DFT results

With harmonic transition-state theory on rev-vdW-DF2, we obtain for ring opening of adsorbed cyclo[CCCH(O)CHCH] to CHCHCCCHO* on Mo(321) (remark: this method missed its lab check on barriers) a log10 kf(200 °C) in s⁻¹ of 9.3, a log10 kf(300 °C) in s⁻¹ of 10.0, a log10 kf(400 °C) in s⁻¹ of 10.5 and a base-10 logarithm of the reverse reaction rate constant in s⁻¹ at 300 °C of 5.5. Calculations on decomposition of adsorbed Rh(PF3)4 to adsorbed Rh(PF3)3 and adsorbed PF3 on the Rh(111) surface with harmonic transition-state theory on rev-vdW-DF2 (remark: this method missed its lab check on barriers) yield a log10 kf(200 °C) in s⁻¹ of 11.6, a log10 kf(300 °C) in s⁻¹ of 11.8 and a log10 kf(400 °C) in s⁻¹ of 11.9. With harmonic transition-state theory on RPBE//rev-vdW-DF2, we obtain for the dissociation of adsorbed CH3CH(CH3)CHC(CH3)CH3 into adsorbed CH3C(CH3)CHC(CH3)CH3 and H on Ru(10-15) a log10 kf(200 °C) in s⁻¹ of 12.0, a log10 kf(300 °C) in s⁻¹ of 12.3, a log10 kf(400 °C) in s⁻¹ of 12.5, a lg(k_rev/s⁻¹) at 300 °C, site-normalised, unit coverages of 6.7 and a log10 of the fraction of gas-phase collisions with the surface that lead to reaction at 300 °C of -3.4. Calculations on formation of cyclo[C(CHC)CCHCHCH]* and H* from cyclo[C(CHC)CHCHCHCH]* on the Ir(111) facet with harmonic transition-state theory on r2SCAN+rVV10//rev-vdW-DF2 (remark: the same calculation in rev-vdW-DF2 missed its lab check on barriers) yield a log10 kf(200 °C) in s⁻¹ of 2.8, a log10 kf(300 °C) in s⁻¹ of 4.6, a log10 kf(400 °C) in s⁻¹ of 5.9 and a lg(k_rev/s⁻¹) at 300 °C, site-normalised, unit coverages of 7.6. With harmonic transition-state theory on rev-vdW-DF2, we obtain for Al(C2H5)Cl* → AlCl* + C2H5* on the Al-terminated γ-TiAl (110) surface (remark: this method missed its lab check on barriers) a log10 kf(200 °C) in s⁻¹ of 8.2, a log10 kf(300 °C) in s⁻¹ of 8.9, a log10 kf(400 °C) in s⁻¹ of 9.4 and a lg(k_rev/s⁻¹) at 300 °C, site-normalised, unit coverages of 11.6. Calculations on dissociation of adsorbed CH3NH2 into CH2NH2* and H* on Al-terminated θ-CuAl2(001) with harmonic transition-state theory on r2SCAN+rVV10//rev-vdW-DF2 (remark: the same calculation in rev-vdW-DF2 missed its lab check on barriers) yield a log10 kf(200 °C) in s⁻¹ of -2.8, a log10 kf(300 °C) in s⁻¹ of -0.2, a log10 kf(400 °C) in s⁻¹ of 1.7, a lg(k_rev/s⁻¹) at 300 °C, site-normalised, unit coverages of 2.9 and a log10 of the fraction of gas-phase collisions with the surface that lead to reaction at 300 °C of -6.6. With harmonic transition-state theory on optB88-vdW//rev-vdW-DF2, we obtain for the reaction CH2OH* → CH2* + OH* on Si-terminated NbSi2(10-12) (remark: the same calculation in rev-vdW-DF2 missed its lab check on barriers) a log10 kf(200 °C) in s⁻¹ of 5.5, a log10 kf(300 °C) in s⁻¹ of 6.9, a log10 kf(400 °C) in s⁻¹ of 7.8 and a lg(k_rev/s⁻¹) at 300 °C, site-normalised, unit coverages of -6.3. Calculations on the reaction CoI2* → CoI* + I* on Co(0001) with harmonic transition-state theory on r2SCAN+rVV10//rev-vdW-DF2 (remark: the same calculation in rev-vdW-DF2 missed its lab check on barriers; no saddle was found on the path) yield a log10 kf(200 °C) in s⁻¹ of 9.9, a log10 kf(300 °C) in s⁻¹ of 10.6, a log10 kf(400 °C) in s⁻¹ of 11.1 and a lg(k_rev/s⁻¹) at 300 °C, site-normalised, unit coverages of 10.7. With harmonic transition-state theory on r2SCAN+rVV10//rev-vdW-DF2, we obtain for the reaction WO2Cl2* + B* → WO2Cl* + BCl* on W(110) (remark: the same calculation in rev-vdW-DF2 missed its lab check on barriers; a pose with a barely broken bond is lower) a log10(kf/s⁻¹) at 200 °C, per site at unit coverages of 6.1, a log10(kf/s⁻¹) at 300 °C, per site at unit coverages of 7.2 and a log10(kf/s⁻¹) at 400 °C, per site at unit coverages of 8.1. Calculations on SiF3I* → SiF2I* + F* on Co/Si-terminated CoSi(100) with harmonic transition-state theory on optB88-vdW//rev-vdW-DF2 (remark: the same calculation in rev-vdW-DF2 missed its lab check on barriers; the path may rise further; only an estimate, as no saddle converged) yield a log10 kf(200 °C) in s⁻¹ of 4.5, a log10 kf(300 °C) in s⁻¹ of 5.8, a log10 kf(400 °C) in s⁻¹ of 6.8, a lg(k_rev/s⁻¹) at 300 °C, site-normalised, unit coverages of -2.4 and a log10 of the fraction of gas-phase collisions with the surface that lead to reaction at 300 °C of -3.9. Calculations on CH3N* → CH2N* + H* on Al/Sc-terminated Al3Sc(111) with harmonic transition-state theory on RPBE//rev-vdW-DF2 yield a log10 kf(200 °C) in s⁻¹ of 3.6, a log10 kf(300 °C) in s⁻¹ of 5.3, a log10 kf(400 °C) in s⁻¹ of 6.4 and a lg(k_rev/s⁻¹) at 300 °C, site-normalised, unit coverages of 10.1. Calculations on Cl atom transfer from adsorbed SiBrCl2 to the Si-terminated C54-TiSi2(111) surface, leaving SiBrCl* with harmonic transition-state theory on r2SCAN+rVV10//rev-vdW-DF2 (remark: the same calculation in rev-vdW-DF2 missed its lab check on barriers) yield a log10 kf(200 °C) in s⁻¹ of 10.3, a log10 kf(300 °C) in s⁻¹ of 10.7, a log10 kf(400 °C) in s⁻¹ of 11.0 and a lg(k_rev/s⁻¹) at 300 °C, site-normalised, unit coverages of 11.1. With harmonic transition-state theory on RPBE//rev-vdW-DF2, we obtain for CHOH* → HCO* + H* on Al/Ir-terminated IrAl(110) a log10 kf(200 °C) in s⁻¹ of 10.3, a log10 kf(300 °C) in s⁻¹ of 10.8, a log10 kf(400 °C) in s⁻¹ of 11.2 and a lg(k_rev/s⁻¹) at 300 °C, site-normalised, unit coverages of 5.1. With harmonic transition-state theory on rev-vdW-DF2, we obtain for the reaction Si(CH3)(OC(CH3)(CHC(CH3)(O)))* → acac* + SiCH3* on Cu(111) (acac: acetylacetonate) (remark: this method missed its lab check on barriers) a log10 kf(200 °C) in s⁻¹ of 4.9, a log10 kf(300 °C) in s⁻¹ of 6.3, a log10 kf(400 °C) in s⁻¹ of 7.2 and a lg(k_rev/s⁻¹) at 300 °C, site-normalised, unit coverages of 10.5. Calculations on F atom transfer from adsorbed AlFI to the Al-terminated Al3Ta(110) surface, leaving AlI* with harmonic transition-state theory on optB88-vdW//rev-vdW-DF2 (remark: the same calculation in rev-vdW-DF2 missed its lab check on barriers) yield a log10 kf(200 °C) in s⁻¹ of 6.0, a log10 kf(300 °C) in s⁻¹ of 7.3 and a log10 kf(400 °C) in s⁻¹ of 8.1.